Q: What does HSE06 on r²SCAN geometries give for an O atom (bonded to 2 Ga and 1 Zn; 2.60 Å from the defect) at interstitial H (charge -1; as H on metal; nearest metals Zn at 1.7 Å, In at 1.9 Å, Zn at 2.6 Å, Ga at 2.8 Å and Ga at 3.0 Å) in amorphous InGaZnO<sub>4</sub> generated with a cooling rate of 270 K/ps (remark: such values missed their lab check; a learned potential made the glass; usually not the lowest form at this charge)?
A: The C_Q(¹⁷O) is 5.86 MHz.

Q: What does rev-vdW-DF2//r²SCAN+rVV10 give for benzene adsorbed on amorphous SiO2 with 2.1 OSiMe3 and 2.1 OH per nm² (associative (non-dissociative) adsorption at 0.69 nm⁻²) (remark: not checked against measurements; one small patch, and a learned potential made the glass; the surface is metastable, as it has a lower form)?
A: The E<sub>ads</sub> (negative for stable adsorption) is -0.39 eV.

Task: estimate the transition-state theory on HSE06-D3(BJ)//r²SCAN+rVV10 result for the reaction C3H7Cl2Si* + H2O → C3H8Cl2OSi + H* at a full inhibitor layer of trichloro(propyl)silane (bound by Si(nPr)Cl3 + H* → SiC3H7Cl2* + HCl; 2.5 per nm²) on amorphous HfO<sub>2</sub> surface with an OH density of 6.7 nm⁻² (cell footprint 1.19 nm², gas pressure set to 10 Pa) (remark: r2SCAN+rVV10 missed its lab check on layers' densities and losses; a higher saddle may lie on the way; a lower path may exist; one patch of a glass that a learned potential made; other bonds change too; the loss may only thin the layer; with estimated vibrations).
Answer: lg(r<sub>net</sub> / s⁻¹) per site, competing pathways excluded, T = 150 °C -11.0, lg(r<sub>net</sub> / s⁻¹) per site, competing pathways excluded, T = 250 °C -8.8, lg(r<sub>net</sub> / s⁻¹) per site, competing pathways excluded, T = 350 °C -7.4 and lg(r<sub>net</sub> / s⁻¹) per site, competing pathways excluded, T = 450 °C -6.3

Task: estimate the HSE06-D3//r²SCAN+rVV10 result for SiH2(NHtBu)2 adsorbed on Si(100)-(2×1), with one Cl on each dimer atom (associative (non-dissociative) adsorption at 0.42 nm⁻²) (remark: not checked against measurements).
Answer: E<sub>ads</sub> (negative for stable adsorption) -0.54 eV

Q: What does r²SCAN+rVV10//rev-vdW-DF2 give for the reaction Ru(C2H5)Cp(CO)2* + O* → Ru(C2H4)Cp(CO)2* + OH* on Ru(10-15) (remark: this method puts whole depositions too far uphill)?
A: The reaction energy with each species adsorbed separately is -1.38 eV.

Task: estimate the a mean-field microkinetic model on rev-vdW-DF2 (worse than guessing on published processes) result for thermal ALD of Ir on Ir(111) using Ir(acac)3 and H<sub>2</sub>O (doses: 10 Pa for 2 s then 100 Pa for 10 s, with 5 s purges, acac: acetylacetonate) (remark: this model missed its lab check; the model has no sink for the precursor's carbon, so any that stays limits growth; no sign that the precursor is stable; the precursor may go on decomposing, so the real window may end far lower; the film may be impure).
Answer: upper temperature limit of the ALD window (scanned from 50 to 400 °C) 400 °C

Task: estimate the scalar-relativistic CCSD(T) result for the Mg + Pd system (two neutral atoms in free space) (lowest state found, E(AB) − E(A) − E(B)) (remark: not checked against measurements; less sure, as one determinant describes the pair poorly).
Answer: E<sub>int</sub> at R = 0.6 Å 603.8 eV

Q: What does ωB97M-V//ωB97X-D3(BJ) give for the reaction CuBr<sub>2</sub>⁺(g) → CuBr⁺(g) + Br(g) (remark: not checked against measurements; the double hybrid and the other functionals disagree; a ground state's spin is unsure)?
A: The dissociation energy D_0 is 1.45 eV.

Task: estimate the DD-r²SCAN result for Cd on Ga's site in wurtzite GaN (P63mc) (net spin 1 μB at charge 0 and 0 μB at charge -1).
Answer: transition level ε(0/−) measured from the VBM 0.72 eV and transition level ε(0/−) measured down from the CBM 2.97 eV
Experimentally, GaN (P63mc) has a defect level above the valence band of 550 meV, or 0.55 eV (for Cd, acceptor). Experimentally, GaN (wurtzite, P63mc) has a defect level above the valence band of 0.55 eV (for Cd, acceptor, Ga site).

Q: What does ωB97M-V//ωB97X-D3(BJ) give for gas-phase SiFCl<sub>2</sub>I fragmenting into SiFClI and atomic chlorine (remark: not checked against measurements)?
A: The 0 K bond dissociation energy is 4.73 eV.